## five-coordinate site of α-AlF3(01-12), ligand transfer F* + Hhfac → hfac* + HF, which hands hfac to a top Al atom (originally bonded to 5 F), 1.92 nm² supercell
r²SCAN+rVV10 results
length of the new O-Al bond in the product: 1.86 Å